DFT results

With r2SCAN meta-GGA, we obtain for Al3Hf2Ru (P6_3/mmc, No. 194) (uniaxial [11-20] strain of +2.4%) a density of states within about 0.4 eV of the Fermi level of 0.682 states/eV per atom, an energy relative to the unstrained cell of 5.955 meV/atom and a uniaxial stress, positive in tension of 4.811 GPa.
Calculations on Ge7Sn (P-4m2, No. 115) with r2SCAN meta-GGA yield an elastic constant C44 of 57.17 GPa, a Poisson's ratio (Hill average) of 0.211, a Vickers hardness (empirical estimate) of 7.081 GPa, a longitudinal speed of sound in a polycrystal of 4.888 km/s, a transverse speed of sound in a polycrystal of 2.957 km/s and an elastic Debye temperature of 336.1 K.
Calculations on neon (Fm-3m, No. 225) with rVV10 yield a mean electron effective mass of 0.77 electron masses. Experiment gives Ne (solid, Fm-3m) an electron mass of 0.5 m_e (from Wannier series of CH3I impurity, impurity exciton spectra).
With r2SCAN meta-GGA, we obtain for AsGaIn3N3 (P3m1, No. 156) a volume of 17.1 Å³ per atom.
With HSE06 hybrid DFT, we obtain for Cd2MgSSe2 (P-3m1, No. 164) a theoretical smallest direct gap of 2.050 eV.
Calculations on C5H4As2O3Se2 (P-1, No. 2) (at p = 2 GPa) with HSE06+D3 yield a theoretical band gap of 2.12 eV.
With HSE06 hybrid DFT, we obtain for Ag2O3SeSiSr (P1, No. 1) (remark: doubtful) a theoretical band gap of 2.10 eV.
Calculations on S2SeZn3 (P6_3mc, No. 186) with WC yield a theoretical smallest direct gap of 1.524 eV.